Q: What does r²SCAN give for an Ni atom dissolved interstitially in amorphous MgAl$_{2}$O$_{4}$ (charge 0, mean over cells) (remark: a learned potential made the glass)?
A: The Ni Bader charge, transition-state configuration of migration is -0.06 e, the total magnetic moment at the transition state of migration is 0.0 Bohr magnetons, the d$_{NN}$(Ni) at the migration transition state is 1.90 Å and the elastic strain energy of the glass network at the migration transition state is 0.82 eV.

Q: What does r²SCAN give for an extra Ni atom in amorphous SiO2 with one OH group to six Si (charge +1, mean over cells) (remark: the glass is a bond-switching model)?
A: The Bader charge of Ni in the initial state of the migration is 0.77 e, the total magnetic moment in the initial state of migration is 1 Bohr magnetons, the first-neighbor distance of Ni at the starting point of the migration path is 2.01 Å and the glass strain energy at the initial minimum of the migration path is 0.66 eV.

Task: estimate the r²SCAN result for Ni on Ru's site in Ru2Al3 in I4/mmm.
Answer: Ni Bader charge -1.45 e, Ni site moment, m(Ni) 0 Bohr magnetons, Ω$_{rel}$ -2.2 Å3, minimum Ni-Al distance 2.51 Å and minimum Ni-Ru distance 2.93 Å